Within HISS, the (010) ordered In₀.₅Al₀.₅Se surface (C2/c, monoclinic) (12.1 Å thin film) is found to have a calculated smallest direct gap of 1.179 eV.

The (11-20) surface of CsTlZn2Sb2 (P-3m1) (4.5 Å film) was studied in DFT (LDA), where its calculated smallest direct gap equals 1.156 eV.

Within DFT-HSE06, CaZrO₃ (calcium zirconium trioxide) (R3c, rhombohedral) is found to have a calculated smallest direct gap of 6.172 eV and a hole mass (harmonic mean over directions) of 2.322 m_e.

Within TPSS, the (001) TiK₂Br₄I₂ surface (C2/m, monoclinic) (12.5 Å thin film) is found to have a calculated smallest direct gap of 1.441 eV.